Computed values

| crystal | symmetry | case | method | result |
|---|---|---|---|---|
| HfTiO4 | Pc | uniaxially strained by +3.6% along [010], zero transverse strain | GGA-PBE | mean distance to the nearest neighbour 1.938 Å; shortest distance from O to its first shell of neighbours 1.853 Å |
| YInAlN3 | P3m1 | on the lattice of ScInAlN3 | GGA-PBE | mean distance to the nearest neighbour 2.185 Å; mean distance from the Y site to its 6 nearest neighbours 2.298 Å |
| TiMo | Cmmm | uniaxially strained by +3% along [001], zero transverse strain | LDA | mean distance to the nearest neighbour 2.663 Å; shortest distance from Ti to its first shell of neighbours 2.663 Å; longest distance from Ti to its first shell of neighbours 3.159 Å |
| Sr2HfTiO6 | Amm2 | uniaxially strained by +2.4% along [100], zero transverse strain | r²SCAN | mean distance to the nearest neighbour 2.103 Å; shortest distance from Sr to its first shell of neighbours 2.714 Å; longest distance from Sr to its first shell of neighbours 3.028 Å |
| SnGeGaSb3Te8 | Pm | +2.4% uniaxial strain along [010], other dimensions held | PBE+D3(BJ) | mean distance to the nearest neighbour 2.933 Å; shortest distance from Sn to its first shell of neighbours 3.000 Å; longest distance from Sn to its first shell of neighbours 3.051 Å |
| MoZrTaSe6 | - | 2D slab | GGA-PBE | mean distance to the nearest neighbour 2.607 Å; height between the outermost atoms 3.305 Å; lattice constant a 6.122 Å; mean distance from the Mo site to its 6 nearest neighbours 2.598 Å |
| Hf4Co7Ge6 | Im-3m | sheared by +1.5% between the [110] and [001] axes | GGA-PBEsol | mean distance to the nearest neighbour 2.468 Å; shortest distance from Ge to its first shell of neighbours 2.383 Å; longest distance from Ge to its first shell of neighbours 2.457 Å |
| InCuTa2O6 | R32 | keeping the LiCuTa2O6 lattice | GGA-PBEsol | mean distance to the nearest neighbour 1.985 Å; mean distance from the In site to its 3 nearest neighbours 2.453 Å |
| Sc2InGaO6 | Cm | +2.4% biaxial (001) strain at constant perpendicular cell length | GGA-PBEsol | mean distance to the nearest neighbour 2.010 Å; shortest distance from Ga to its first shell of neighbours 1.890 Å; longest distance from Ga to its first shell of neighbours 2.498 Å |
| Sn3Se2 | P2_1/m | keeping the Sn3Te2 lattice | GGA-PBE | mean distance to the nearest neighbour 2.830 Å; mean distance from the Se site to its 5 nearest neighbours 3.032 Å |
| Sr2HfZrO6 | P4/mmm | on the lattice of Sr2HfTiO6 | GGA-PBEsol | mean distance to the nearest neighbour 2.159 Å; mean distance from the Zr site to its 6 nearest neighbours 2.005 Å |
| Au2AgIn2 | P3m1 | +4.5% biaxial (0001) strain at constant perpendicular cell length | PBE+D3(BJ) | mean distance to the nearest neighbour 2.969 Å; shortest distance from Au to its first shell of neighbours 2.865 Å; longest distance from Au to its first shell of neighbours 3.182 Å |
| KMnH3 | Pm-3m | on the lattice of RbMnH3 | GGA-PBEsol | mean distance to the nearest neighbour 2.157 Å; mean distance from the K site to its 12 nearest neighbours 2.817 Å |
| MnP-type NiSi | Pnma | sheared by +4.5% between the [100] and [001] axes | GGA-PBE | mean distance to the nearest neighbour 2.283 Å; shortest distance from Ni to its first shell of neighbours 2.251 Å; longest distance from Ni to its first shell of neighbours 2.719 Å |
| Rb3TaO8 | I-42m | keeping the Cs3TaO8 lattice | GGA-PBEsol | mean distance to the nearest neighbour 1.904 Å; mean distance from the Rb site to its first shell of neighbours 3.182 Å |
| WNb2 | P-3m1 | +1% biaxial (0001) strain at constant perpendicular cell length | GGA-PBE | mean distance to the nearest neighbour 2.832 Å; shortest distance from Nb to its first shell of neighbours 2.832 Å; longest distance from Nb to its first shell of neighbours 2.844 Å |
| YSc3Ga2N6 | Pmm2 | keeping the YSc3In2N6 lattice | GGA-PBE | mean distance to the nearest neighbour 2.218 Å; mean distance from the Ga site to its 6 nearest neighbours 2.323 Å |
| HfZrNbSe6 | - | 2D slab | GGA-PBE | mean distance to the nearest neighbour 2.647 Å; height between the outermost atoms 3.234 Å; lattice constant a 6.369 Å; mean distance from the Nb site to its 6 nearest neighbours 2.636 Å |
| GaAs | R-3m | on the lattice of GaP | GGA-PBEsol | mean distance to the nearest neighbour 2.351 Å; mean distance from the As site to its 4 nearest neighbours 2.361 Å |
| 3R-MoS2 | - | +1.5% biaxial (0001) strain at constant perpendicular cell length | PBE+D3(BJ) | mean distance to the nearest neighbour 2.410 Å; shortest distance from Mo to its first shell of neighbours 2.410 Å; longest distance from Mo to its first shell of neighbours 2.411 Å |
| CdGeP2 | R3m | +3% biaxial strain in the (0001) plane, other dimensions held | GGA-PBEsol | mean distance to the nearest neighbour 2.401 Å; shortest distance from Ge to its first shell of neighbours 2.278 Å; longest distance from Ge to its first shell of neighbours 2.544 Å |
| AlInO3 | R-3c | +2% biaxial (0001) strain at constant perpendicular cell length | GGA-PBE | mean distance to the nearest neighbour 1.994 Å; shortest distance from Al to its first shell of neighbours 1.963 Å; longest distance from Al to its first shell of neighbours 1.963 Å |
| ScN | P6_3mc | keeping the GaN lattice | GGA-PBE | mean distance to the nearest neighbour 1.961 Å; mean distance from the Sc site to its 4 nearest neighbours 1.969 Å |
| Pd3AgAuIn | P3m1 | keeping the Pd3AgCuIn lattice | GGA-PBEsol | mean distance to the nearest neighbour 2.683 Å; mean distance from the Au site to its 14 nearest neighbours 2.881 Å |